First-principles data

compound  system  theory  remark  core-level C 1s binding-energy shift (relative to C bonded to H, 2 C and La in gaseous LaCp3) [eV]  initial-state part of the C 1s shift (relative to C bonded to H, 2 C and La in gaseous LaCp3) [eV]  final-state (screening) part of the C 1s shift (relative to C bonded to H, 2 C and La in gaseous LaCp3) [eV]
hydroxylated α-cristobalite SiO2(101) (single silanols, 4.9 OH/nm²)  C atom (in C10H10LaO3; bonded to H, 2 C and La; C-C 1.41 to 1.42 Å, C-La 2.83 Å; one of 5 alike) of the adsorbed product of the step O-La(C5H5)2* + O3 → O-La(C5H5)(C5H5O3)* (earlier: LaCp3 binds at O-H and loses Cp as CpH), adsorbed at a surface density of 0.61 × 10¹⁴ per cm²  r²SCAN ΔSCF on r²SCAN+rVV10 geometries  not checked against measurements; the product may have lower forms  -0.37  0.15  -0.52